- SrRu2Si2 (I4/mmm): DFT-r2SCAN spectral reflectance R(λ) at 450 nm 39 %, spectral reflectance R(λ) at 550 nm 39 %, spectral reflectance R(λ) at 633 nm 41 %, spectral reflectance R(λ) at 650 nm 43 %
- Ba2CuAu3Bi4 (P-4m2, tetragonal): r2SCAN+rVV10 spectral reflectance R(λ) at 450 nm 50 %, spectral reflectance R(λ) at 550 nm 50 %, spectral reflectance R(λ) at 633 nm 49 %, spectral reflectance R(λ) at 650 nm 50 %
- MgRuCuGa (Pmmm, orthorhombic): DFT-r2SCAN spectral reflectance R(λ) at 450 nm 40 %, spectral reflectance R(λ) at 550 nm 39 %, spectral reflectance R(λ) at 633 nm 48 %, spectral reflectance R(λ) at 650 nm 50 %
- La8Zn2Ge (C2/m): DFT-r2SCAN spectral reflectance R(λ) at 450 nm 63 %, spectral reflectance R(λ) at 550 nm 66 %, spectral reflectance R(λ) at 633 nm 65 %, spectral reflectance R(λ) at 650 nm 65 %
- CaCuSn4 (Cmcm, orthorhombic): DFT-r2SCAN spectral reflectance R(λ) at 450 nm 67 %, spectral reflectance R(λ) at 550 nm 72 %, spectral reflectance R(λ) at 633 nm 72 %, spectral reflectance R(λ) at 650 nm 72 %
- CaPdAuSi2 (I-4m2, tetragonal): DFT-r2SCAN spectral reflectance R(λ) at 450 nm 41 %, spectral reflectance R(λ) at 550 nm 48 %, spectral reflectance R(λ) at 633 nm 57 %, spectral reflectance R(λ) at 650 nm 57 %
- Ta5GaSi2 (I4/mcm, tetragonal): DFT-r2SCAN spectral reflectance R(λ) at 450 nm 46 %, spectral reflectance R(λ) at 550 nm 50 %, spectral reflectance R(λ) at 633 nm 52 %, spectral reflectance R(λ) at 650 nm 52 %
- Sr3Sc2ZrAs6 (C2/m, monoclinic): r2SCAN+rVV10 spectral reflectance R(λ) at 450 nm 28 %, spectral reflectance R(λ) at 550 nm 36 %, spectral reflectance R(λ) at 633 nm 36 %, spectral reflectance R(λ) at 650 nm 36 %
- CuMg2GeSe4 (I-42m, tetragonal): r2SCAN+rVV10 spectral reflectance R(λ) at 450 nm 19 %, spectral reflectance R(λ) at 550 nm 24 %, spectral reflectance R(λ) at 633 nm 20 %, spectral reflectance R(λ) at 650 nm 19 %
- Ir6Zn5Ge (Cmmm): DFT-r2SCAN spectral reflectance R(λ) at 450 nm 46 %, spectral reflectance R(λ) at 550 nm 43 %, spectral reflectance R(λ) at 633 nm 40 %, spectral reflectance R(λ) at 650 nm 40 %
- MnSbF2 (R-3m): r2SCAN+U+rVV10 spectral reflectance R(λ) at 450 nm 58 %, spectral reflectance R(λ) at 550 nm 53 %, spectral reflectance R(λ) at 633 nm 36 %, spectral reflectance R(λ) at 650 nm 59 %
- Zr2TiN (Immm): DFT-r2SCAN spectral reflectance R(λ) at 450 nm 48 %, spectral reflectance R(λ) at 550 nm 53 %, spectral reflectance R(λ) at 633 nm 53 %, spectral reflectance R(λ) at 650 nm 54 %
- Co3Si (P63/mmc, hexagonal): DFT-r2SCAN spectral reflectance R(λ) at 450 nm 58 %, spectral reflectance R(λ) at 550 nm 63 %, spectral reflectance R(λ) at 633 nm 61 %, spectral reflectance R(λ) at 650 nm 61 %
- Y2MgAu4Zn3 (P-4m2, tetragonal): DFT-r2SCAN spectral reflectance R(λ) at 450 nm 46 %, spectral reflectance R(λ) at 550 nm 65 %, spectral reflectance R(λ) at 633 nm 75 %, spectral reflectance R(λ) at 650 nm 76 %
- Zr4C2Sb (Cmcm, orthorhombic): DFT-r2SCAN spectral reflectance R(λ) at 450 nm 43 %, spectral reflectance R(λ) at 550 nm 41 %, spectral reflectance R(λ) at 633 nm 46 %, spectral reflectance R(λ) at 650 nm 47 %
- 3R-calcium disilicide (R-3m, rhombohedral): DFT-r2SCAN spectral reflectance R(λ) at 450 nm 47 %, spectral reflectance R(λ) at 550 nm 43 %, spectral reflectance R(λ) at 633 nm 39 %, spectral reflectance R(λ) at 650 nm 39 %
- Ba2LaSe3 (P-3m1): r2SCAN+rVV10 spectral reflectance R(λ) at 450 nm 15 %, spectral reflectance R(λ) at 550 nm 7 %, spectral reflectance R(λ) at 633 nm 8 %, spectral reflectance R(λ) at 650 nm 9 %
- La4IrIn3 (P4/mmm, tetragonal): DFT-r2SCAN spectral reflectance R(λ) at 450 nm 53 %, spectral reflectance R(λ) at 550 nm 57 %, spectral reflectance R(λ) at 633 nm 57 %, spectral reflectance R(λ) at 650 nm 57 %
- ZrAu6Zn (C2/m, monoclinic): DFT-r2SCAN spectral reflectance R(λ) at 450 nm 57 %, spectral reflectance R(λ) at 550 nm 56 %, spectral reflectance R(λ) at 633 nm 59 %, spectral reflectance R(λ) at 650 nm 59 %
- Y5SeS5 (C2/m, monoclinic): DFT-r2SCAN spectral reflectance R(λ) at 450 nm 7 %, spectral reflectance R(λ) at 550 nm 8 %, spectral reflectance R(λ) at 633 nm 47 %, spectral reflectance R(λ) at 650 nm 55 %
- Ti4IrS8 (C2/m): DFT-r2SCAN spectral reflectance R(λ) at 450 nm 34 %, spectral reflectance R(λ) at 550 nm 34 %, spectral reflectance R(λ) at 633 nm 37 %, spectral reflectance R(λ) at 650 nm 38 %
- Ti2NbZn (P4/mmm, tetragonal): DFT-r2SCAN spectral reflectance R(λ) at 450 nm 57 %, spectral reflectance R(λ) at 550 nm 56 %, spectral reflectance R(λ) at 633 nm 53 %, spectral reflectance R(λ) at 650 nm 52 %
- La2MgAu4Zn3 (P-4m2): DFT-r2SCAN spectral reflectance R(λ) at 450 nm 48 %, spectral reflectance R(λ) at 550 nm 63 %, spectral reflectance R(λ) at 633 nm 66 %, spectral reflectance R(λ) at 650 nm 66 %
- Ca2NiIr2 (Immm): DFT-r2SCAN spectral reflectance R(λ) at 450 nm 49 %, spectral reflectance R(λ) at 550 nm 49 %, spectral reflectance R(λ) at 633 nm 52 %, spectral reflectance R(λ) at 650 nm 52 %